r2SCAN predicts that Sr₃Y₂Mo₃O₆N₆ (Ia3̄, cubic) has an atomic volume of 15 Å^3/atom.
r2SCAN gives W₃TeS₅ (P31m, trigonal) (elements: metals) a ΔE for the lowest-energy site swap of two unlike atoms of 7.98 eV.
r2SCAN predicts that Zn₈Be₄Sn₅Si₇N₂₄(100) (P1, triclinic) has a surface energy per unit area of 1.9 J/m2.
r2SCAN, against HSE06's band edges gives the point defect Ni_Cu in LiCuBeSnS₄ (I4̄, tetragonal) a donor ionisation energy (EC − ED) of 1.63 eV, an acceptor ionization energy ΔEA from the valence band edge of 2.26 eV, a distance of the deepest charge transition level from the closer band edge of 0.88 eV, a peak position of the acceptor luminescence band of 1.42 eV and a classical capture barrier of 2.32 eV.
r2SCAN+rVV10 gives (H₃O)₃(N₂O₅)(NO₃)₃ (P1, triclinic) a bulk modulus B0 of 13 GPa.
r2SCAN predicts that the (101) surface of Be2BPN4 (I-4) (remark: may be polar) has a surface energy per unit area of 3.1 J/m2.
r2SCAN predicts that Zr15Ni16Sn14Sb2 (I-42m) has a magnetic moment per atom of 0.0 μ_B/atom.
r2SCAN gives Hf₃ZrNi₄ (Imm2, orthorhombic) a G of 38 GPa and a modulus of elasticity of 106 GPa.
r2SCAN+rVV10 gives AgGaP₂S₆ (C2, monoclinic) (orbitals: Ag Ga P S) an exfoliation energy normalised by in-plane area of 16.8 meV/Å^2, a proportion of silver s states at the top of the valence band of a free-standing single layer of 0.00 %, an Ag-d weight at the VBM (freestanding layer) of 21 %, a proportion of gallium s states at the top of the valence band of a free-standing single layer of 0.00 %, a Ga p-projected share of the highest occupied states of the isolated monolayer of 0.00 % and a proportion of phosphorus s states at the top of the valence band of a free-standing single layer of 2 %.
r2SCAN gives Sc₄N₃Br (P6₃/mmc, hexagonal) a magnetic moment per atom of 0.0 μ_B/atom.
B3LYP predicts that CaCd₁₁Zn₁₁BeO₂₄ (P1, triclinic) has a mass density of 5.85 g/cm³ and an energy relative to the most stable decomposition products of 61 meV atom⁻¹.
r2SCAN+rVV10 predicts that HgZn₁₅Ga₂Al₂S₁₆Cl₁₂ (P4̄, tetragonal) has a bulk modulus B0 of 32 GPa.